1. GaAlSTeSe (space group P1), P1 order with 43% unlike pairs: HSE06 configurational energy relative to the ordered P1 structure containing 71% unlike pairs 4.757 meV/atom
2. Ba₂MnPtN (space group P4/mmm, No. 123), at a pressure of 4 GPa: r²SCAN (remark: doubtful: differences from other cells or methods may come from unequal k-meshes, smearings or other settings) maximum local spin moment 3.291 Bohr magnetons
3. ordered Tl₂Si₀.₅Ge₀.₅S₅ (space group P1, No. 1): PET-OMat-S (machine-learned potential) lowest q = 0 optical phonon frequency ν_opt (minus sign if imaginary) 18.68 cm⁻¹
4. tetragonal yttrium dicarbide, [100]–[001] shear strain: +5.4%: PBEsol DOS within ~0.2 eV of EF 0.252 states/eV per atom, mean carrier speed at the Fermi energy 9.324 10⁵ m/s, energy relative to the unstrained structure 0.947 meV/atom, shear stress σs 0.368 GPa
5. Tl₂NbO₃F (space group I4mm, No. 107): PBEsol calculated bandgap energy 1.66 eV
6. HfTiAg (space group P4/nmm, No. 129): LAK DOS within ~0.2 eV of EF 0.909 states/eV per atom
7. Cu₂O (cuprous oxide) (space group Fm3̄m, No. 225): HSE06 (remark: doubtful: the cell is unstable against strain in DFT) elastic tensor component C11 165.6 GPa, elastic tensor component C12 102.2 GPa, elastic tensor component C44 -3.80 GPa
8. TiSHCl (space group R3m, No. 160), (0001)-plane biaxial strain: -1.6%: HSE06+D3 (0001) out-of-plane strain 0.259 %